- monoclinic ZrO2, Pd-for-Zr substitution, net spin 1 μB at charge -1 and 0 μB at charge -2, in a metastable form at charge -1: DD-r2SCAN (remark: the carrier changes its orbital on the way; the host also self-traps holes; such barriers missed their lab check, and real ones can be far lower) Marcus barrier height for hole trapping at the defect with charge -2 0.22 eV
- monoclinic HfO2, complex formed by a H interstitial defect and a Ca-for-Hf substitution, net spin 1 μB at charge 0 and 0 μB at charge -1: HISS (remark: one charge is never the lowest (negative U); from an extrapolated curve; such barriers missed their lab check, and real ones can be far lower) nonradiative electron capture barrier in the Marcus approximation, charge state 0 before capture 2.48 eV
- 4H-SiC, complex formed by a F interstitial defect and a Mg-for-Si substitution, on the quasi-cubic site of Si, net spin 1 μB at charge 0 and 0 μB at charge -1: DFT-r2SCAN (remark: one vibration describes it poorly; such barriers missed their lab check, and real ones can be far lower) nonradiative electron capture barrier in the Marcus approximation, charge state 0 before capture 1.38 eV
- wurtzite AlN, W-for-Al substitution, net spin 2 μB at charge +1 and 3 μB at charge 0: DFT-r2SCAN (remark: the spin is unsure; the carrier changes its orbital on the way; such barriers missed their lab check, and real ones can be far lower) nonradiative electron capture barrier in the Marcus approximation, charge state +1 before capture 0.04 eV, Marcus barrier height for hole trapping at the defect with charge 0 1.65 eV